* a-SiO2 (4.1 OH/nm²), reaction O-H* + RuO4 → O-RuO3(OH)*, 1.45 nm² of surface per supercell: r2SCAN+rVV10 (remark: this method missed its lab check on barriers; one patch of a glass that a learned potential made; the slab has a lower form) activation barrier (from the adsorbed state) 1.28 eV, transition-state energy (relative to the separated reactants) 0.64 eV